Computed values

| Compound | Space group | System | Method | Surface energy [J/m2] |
|---|---|---|---|---|
| BaNd2CuO5 (barium neodymium copper oxide) | P4/mbm, tetragonal | (100) surface | r2SCAN | 1.31 |